{"compound": "single Au adatom on bare α-quartz SiO2(0001), closed by siloxane bridges", "method": "HSE06+D3(BJ)//r²SCAN+rVV10", "remark": "the same calculation in r2SCAN+rVV10 missed its lab check on metal adatoms", "Eb of the adatom relative to the free atom (negative = bound) [eV]": -0.259}
{"compound": "gas-phase reaction Pb(NEt2)4 → PbH(NEt2)3 + EtN=CHMe", "method": "r²SCAN-D4//PBE0-D3(BJ)", "remark": "not checked against measurements", "ΔH_rxn at 298 K [kJ/mol]": 59.0}
{"compound": "Al/P co-substituted Hf₀.₅Zr₀.₅O₂ (monoclinic, P21/c) with cation fractions of 9.38% and 9.38%, respectively", "system": "stress-free, Hf₁₃Zr₁₃Al₃P₃O₆₄ SQS supercell, one configuration", "method": "r²SCAN+rVV10", "Z*(Al), mean [e]": 3.36, "Z*(Hf), mean [e]": 5.13, "Z*(Zr), mean [e]": 5.17, "Z*(P), mean [e]": 4.09, "Z*(O), mean [e]": -2.44}
{"compound": "the aqueous equilibrium [Fe(NH3)4(H2O)2]³⁺ + NH3 ⇌ [Fe(NH3)5(H2O)]³⁺ + H2O", "method": "ωB97M-V/SMD//B3LYP-D4 with 12 explicit outer waters", "remark": "this method missed its lab check; the method's mean absolute error on like measurements is 1.8 log units", "base-10 logarithm of the binding constant K at 25 °C": 3.6, "ΔG° of reaction at 25 °C [kJ/mol]": -20.5}
{"compound": "polar orthorhombic (Pca21) HfO2 with Sn on 3.12% of the cation sites and uncompensated vacancies on 1.56% of the O sites", "system": "stress-free, one quasi-random Hf31SnO63 cell, lowest unconstrained path found for polarization reversal in 32 formula units", "method": "LDA", "remark": "not checked against measurements; the path passes a structure below both polar states; the saddle is unconfirmed; a path that begins at a vacancy wasn't tried", "energy barrier to polarisation reversal, ΔEb [meV per formula unit]": 56.4}
{"compound": "zincblende BP", "system": "C atom occupying a B lattice site, defect charge of +1", "method": "r²SCAN", "distance of the carbon atom from its nominal lattice position [Å]": 0.00}
{"compound": "amorphous Al2O3 on amorphous InGaZnO4", "system": "O atom (bonded to 3 Al at 1.78 to 1.82 Å; 2.9 Å from the defect's centre; 1.5 Å into the amorphous Al2O3 from the interface) at an O vacancy with added N (charge 0; spin moment 1 μB; 0.6 Å into the amorphous InGaZnO4 from the interface) in a stack", "method": "PBEsol ΔSCF on HSE06 geometries", "remark": "atoms' shifts narrowly missed their lab check; one small model of the interface; the mean of any spin-split line", "ΔBE (O 1s, same atom, with defect minus without) [eV]": -0.11}
{"compound": "hydroxylated m-ZrO₂(1̄11) slab carrying 4.5 bridging OH per nm²", "system": "reaction O-H* + MoCl5 → O-MoCl4* + HCl at a full inhibitor layer of aniline (bound by aniline + OH* → C6H6N* + H2O; 2.3 per nm²), at a gas pressure of 10 Pa, in a 1.33 nm² simulation cell", "method": "transition-state theory on optB88-vdW//r²SCAN+rVV10", "remark": "not checked against measurements; from a constrained structure, not a true saddle; with estimated vibrations", "Arrhenius activation energy Ea with the adsorbed state as initial state, T = 400 °C [eV]": 1.33, "log10 of the forward rate constant from the adsorbed state (s⁻¹) at 400 °C": 3.1, "log10 of the backward rate constant (s⁻¹) at 400 °C": 10.4, "lg of the reactive collision probability at the surface at 400 °C": -1.0}
{"compound": "hexagonal GaN", "space_group": "P6₃mc", "system": "B4 phase, fixed isotropic pressure 8 GPa, tensile axis [21̄1̄0], all other stresses relaxed, hydrostatic state as the reference for stress and strain", "method": "HSE06 on r²SCAN geometries", "remark": "not checked against measurements", "ideal tensile strength estimated at the r2SCAN peak strain [GPa]": 40.2}
{"compound": "CHCHCHCC on the Al-terminated (001) surface of θ-phase CuAl₂", "method": "rev-vdW-DF2", "q_ads (Bader) [e]": -3.71, "work-function difference between the surface with and without the adsorbate, one adsorbate per 1.46 nm² [eV]": -0.15, "highest adsorbate normal-mode frequency (harmonic approximation) [cm⁻¹]": 3029}
{"compound": "Mo(110), with half a layer of O in threefold hollows (2×1)", "system": "surface Mo atom (bonded to 2 O and 10 Mo, and to O of the adsorbate; 1.1 Å below the adsorbate-free surface's top heavy atom; one of 2 alike) beside reacted H2O2 (split into 2 × OH (on Mo)), coverage 0.89 per nm²", "method": "r²SCAN on r²SCAN+rVV10 geometries", "remark": "other products may be lower", "Q_Bader of Mo (ground state) [e]": 0.80, "q_Bader(Mo) with the core hole (hole charge included) [e]": 0.34}
{"compound": "the reaction PO* → O* + P* on Si-terminated CoSi2(111)", "method": "harmonic transition-state theory on optB88-vdW//rev-vdW-DF2", "remark": "the same calculation in rev-vdW-DF2 missed its lab check on barriers", "log10 of the forward rate coefficient in s⁻¹ at 200 °C": 3.9, "log10 of the forward rate coefficient in s⁻¹ at 300 °C": 5.5, "log10 of the forward rate coefficient in s⁻¹ at 400 °C": 6.6, "lg(k_rev/s⁻¹) at 300 °C, site-normalised, unit coverages": 9.0}
{"compound": "titanium-doped Hf₀.₅Zr₀.₅O₂ in the polar Pca2_1 phase, Ti on 6.25% of cation sites", "system": "epitaxially strained to the (111) plane of the polar phase at +2% biaxial strain, in its own lowest-energy orientation, single Hf₁₅Zr₁₅Ti₂O₆₄ SQS", "method": "PBEsol", "remark": "not checked against measurements", "film energy relative to the polar orthorhombic phase (Pca2_1) film [meV per formula unit]": 0.0}
{"compound": "non-crystalline InGaZnO₄ formed by cooling at 270 kelvin per picosecond", "system": "O atom (bonded to 1 In, 1 Ga and 2 Zn at 1.88 to 2.29 Å), quenched structure 2, no defects", "method": "HSE06 on r²SCAN geometries", "remark": "such values missed their lab check; a learned potential made the glass", "electric quadrupole coupling constant C_Q of the O-17 nucleus [MHz]": 4.04}
{"compound": "wurtzite CoO(0001) with 5.7 bridging OH per nm² (a model of native cobalt oxide)", "system": "reaction O-H* + Hf(NMe2)4 → O-Hf(NMe2)3* + HNMe2 (Hf(NMe2)4 = tetrakis(dimethylamido)hafnium) at a full inhibitor layer of acetic acid (bound by AcOH + OH* → C2H3O2* + H2O; 5.7 per nm²), less one molecule per cell,, at a gas pressure of 10 Pa, in a 1.40 nm² simulation cell", "method": "transition-state theory on r²SCAN+rVV10", "remark": "not checked against measurements; with estimated vibrations", "Arrhenius activation energy Ea with the adsorbed state as initial state, T = 250 °C [eV]": 1.22, "log10 of the prefactor of the reaction from the adsorbed state in s⁻¹ at 250 °C": 8.0, "log10 of the forward rate constant from the adsorbed state (s⁻¹) at 250 °C": -3.8, "log10 of the backward rate constant (s⁻¹) at 250 °C": 5.3, "lg of the reactive collision probability at the surface at 250 °C": -15.9}
{"compound": "non-crystalline In–Ga–Zn oxide with [In]:[Ga]:[Zn] = 3:1:1", "system": "In atom (bonded to 6 O; 2.83 Å from the defect) at interstitial H (charge +1; as a hydroxyl; nearest metals In at 2.4 Å, In at 2.8 Å, Zn at 2.8 Å, In at 2.8 Å and In at 2.9 Å)", "method": "LAK on r²SCAN geometries", "remark": "such values missed their lab check, which had only other elements; a learned potential made the glass", "quadrupole coupling constant C_Q of ¹¹⁵In [MHz]": 170}
{"compound": "substitutional Sn on an Ga site near the amorphous HfO₂/amorphous InGaZnO₄ interface", "system": "3.3 Å into the amorphous InGaZnO4 from interface 1, at a site bonded to 4 O, Fermi level at the VBM of amorphous InGaZnO4, against grey Sn and α-Ga", "method": "HISS", "remark": "one site in one model; includes a wider rearrangement of the stack; not converged with the cell's size; a hybrid's energy for a metal is a doubtful reference; not checked against measurements", "formation energy for a defect charge of +1 [eV]": -2.03}
{"compound": "monoclinic Ga₂O₃", "system": "Os atom occupying a Ga lattice site, ground-state configuration in each charge state", "method": "DD-r²SCAN", "remark": "the supercell may bias an open shell's anisotropy; not checked against measurements", "slope of the defect formation energy versus biaxial strain in the (001) plane (tensile positive) for charge state 0 [meV/%]": -100, "slope of defect formation energy vs. axial tensile strain, uniaxial stress in the [100] direction, q = 0 [meV/%]": -12}
{"compound": "surface reaction CCHCH(C)O_ads → CCHCHO_ads + C_ads over Ru(0001)", "method": "optB88-vdW//rev-vdW-DF2", "remark": "the same calculation in rev-vdW-DF2 missed its lab check", "forward activation barrier from the adsorbed reactant [eV]": 0.70}
{"compound": "CNC(CH2)NC adsorbed on Co/Si-terminated CoSi(100)", "method": "RPBE//rev-vdW-DF2", "remark": "the same calculation in rev-vdW-DF2 missed its lab check", "E_form (ref. CH₄(g), NH₃(g), H₂(g)) [eV]": 7.94}
{"compound": "t-phase Hf₀.₅Zr₀.₅O₂ (P42/nmc) with 6.25% Ba (cation-site basis) and 3.12% compensating O vacancies (O-site basis)", "system": "stress-free, Hf₁₅Zr₁₅Ba₂O₆₂ SQS supercell, one configuration", "method": "HSE06 on r²SCAN+rVV10 geometries", "remark": "not checked against measurements; the tetragonal cell is distorted, and is tetragonal only on average", "highest occupied energy level vs. that of the polar Pca2_1 polymorph, aligned on the anions [eV]": -0.06, "CBM relative to the polar Pca21 phase's CBM, anion-aligned [eV]": 0.15}
{"compound": "H₃PO₄-mediated Sn–O bond scission in aqueous Sn(CH₃)(OH)₂-OSn(OH)₂CH₃ (a molecular model of a tin-oxo photoresist)", "system": "alternative path (not the lowest found) with the incoming ligand adding to the metal first, 3 extra explicit waters, 1 M etchant", "method": "r²SCAN-D4/SMD//B3LYP-D4", "remark": "this method missed its lab check; rough, as a constrained structure stands in for a saddle; the metal has fewer neighbors than in many solids, so may react far more easily than its film; the metal may hold too few waters; ωB97M-V's barriers on metals are below measured ones; forms with a further bridge, which can be much lower, were left out", "largest free energy barrier at 25 °C measured from the reactants or any preceding minimum [kJ/mol]": 28.8}
{"compound": "gaseous SiMe(vinyl)", "system": "name: methyl(vinyl)silicon", "method": "ωB97M-V//ωB97X-D3(BJ)", "multiplicity of the electronic ground state": 1}
{"compound": "α-Al2O3", "space_group": "R-3c", "system": "N on O's site next to a vacancy of O, charge +2, spin 1/2, about C1 symmetry, nucleus: Al with 4 O at 1.75 to 1.96 Å and 1 N at 1.86 Å, 1.86 Å from the atom with the most spin", "method": "DD-PBE0 on HSE06 geometries", "remark": "the isotropic part lacks core polarization", "isotropic ²⁷Al HFCC [MHz]": -32.9, "b(²⁷Al) = (A∥ − A_iso)/2 [MHz]": 1.04}